{"formula": "reaction H2* → 2 H* on Ru(0001) precovered with 1.9 PhEt per nm²", "case": "1.59 nm² cell, PhEt: ethylbenzene", "xc": "optB88-vdW//rev-vdW-DF2", "remark": "the same calculation in rev-vdW-DF2 missed its lab check on clean surfaces' barriers; the clean surface's cell may differ in width", "E_TS(covered) − E_TS(clean), both relative to the gas phase [eV]": 0.15}
{"formula": "dissociation of adsorbed BH3 into adsorbed BH2 and H on (CH3)3CN-precovered Mo(110) (2.9 (CH3)3CN per nm²)", "case": "slab area 1.75 × 10⁻¹⁴ cm² per cell", "xc": "rev-vdW-DF2", "remark": "this method missed its lab check on clean surfaces' barriers; the barrier may be too high, as the path starts above the reactants' lowest state; the clean surface's cell may differ in width", "E_TS(covered) − E_TS(clean), both relative to the gas phase [eV]": 0.11}